Task: estimate the r2SCAN+rVV10 result for Mn_2 cluster on the clean InP(110) surface (remark: this method missed its lab check; reactions weren't searched for, so a lower one may exist).
Answer: energy difference E(surface bonds broken) − E(lowest intact form) -0.45 eV

Q: What does r2SCAN+rVV10 give for the band of the antisymmetric Ru-C stretch of C bonded to O and Ru (mixed with the skeletal bend at C bonded to three C and Ru; one mode per cell) at the reacting site after the step Ru(dmbd)(CO)3 → Ru(dmbd)(CO)2* + CO (dmbd = 2,3-dimethylbutadiene) on (0001) surface of β-Si3N4 bearing 6.0 NH2 and 6.0 NH per square nanometer (1.5 nm² surface cell) (remark: not checked against measurements; the product may have lower forms; less sure, as it couples to atoms that were held)?
A: The infrared intensity per cell for polarization perpendicular to the surface is 0.4 km/mol.